Simulation summary

RbNa2AsCl6 (space group R-3) / MS-B86bl (remark: doubtful) / effective mass of electrons 1.75 mₑ
NaAg3ZrSe4 (space group P-43m) / GAM / effective mass of electrons 0.30 mₑ
hexagonal lanthanum manganese indium sulfide La3MnInS7 (space group P6_3, no. 173) / PBEsol (remark: not the ground state; doubtful) / effective mass of electrons 1.54 mₑ
rhombohedral lanthanum yttrium scandium oxide La2YScO6 (space group R3, no. 146) / LAK / effective mass of electrons 0.81 mₑ